Calculated properties

Task: estimate the rev-vdW-DF2//r2SCAN+rVV10 result for the reaction PhCOOH → C7H5O2* + H* (by C-H scission; PhCOOH = benzoic acid) on clean molybdenum (110) surface (1.12 nm² cell) (remark: r2SCAN+rVV10 missed its lab check on barriers).
Answer: activation barrier (from the adsorbed state) 0.98 eV and transition-state energy (relative to the separated reactants) -2.80 eV

Task: estimate the r2SCAN+rVV10 result for the etch step (*Si)2(*SiH)SiF + HF(g) + H2O(g) → (*Si)2SiF2 + *SiH2 + H2O(g) (HF breaking the Si-Si dimer bond, with H2O as the proton's relay; doped with As; As in place of a subsurface Si, two bonds from the site) on H/Si(100)-(2×1) with H-Si-Si-H dimers (1.18 nm² cell) (remark: this method missed its lab check on barriers; a higher saddle may lie on the way; a state is metallic, and so sensitive to the k-mesh; for very heavy doping, and the dopant's effect is uncertain by about 0.1 eV; the saddle covers only part of the step).
Answer: activation barrier (from the adsorbed state) 1.03 eV, transition-state energy (relative to the separated reactants) 0.18 eV and reverse barrier (from the adsorbed products) 1.87 eV

Task: estimate the rev-vdW-DF2//r2SCAN+rVV10 result for the reaction Mo(cht)(CO)3 → C10H7MoO3* + H* (by C-H scission; Mo(cht)(CO)3 = tricarbonyl(cycloheptatriene)molybdenum) on clean ruthenium (0001) surface (1.01 nm² cell) (remark: r2SCAN+rVV10 missed its lab check on barriers; the adsorbed molecule has a nearly broken bond).
Answer: activation barrier (from the adsorbed state) 0.93 eV

Task: estimate the rev-vdW-DF2//r2SCAN+rVV10 result for the reaction RuCp2 → C10H9Ru* + H* (by C-H scission, with the H going to the surface's N; RuCp2 = bis(cyclopentadienyl)ruthenium) at a full inhibitor layer of ethanol (bound by EtOH → C2H5O* + ½ H2; 6.7 per nm²), less one molecule per cell, on pristine (100) surface of TiN (1.78 nm² cell) (remark: not checked against measurements; a lower path may exist; its electronic state is in doubt).
Answer: activation barrier (from the adsorbed state) 2.55 eV